[r2SCAN] orthorhombic ScPt2Si (scandium platinum silicide) [No. 62]: elastic shear modulus = 69 GPa, E = 183 GPa
[r2SCAN] Zr4AlC3 [P63/mmc]: calculated density = 5.81 g/cm^3, formation energy ΔEcp relative to the most competing phases = 17 meV atom⁻¹, energy of cohesion = 7.04 eV atom⁻¹, density of states at the Fermi energy = 0.18 per eV per atom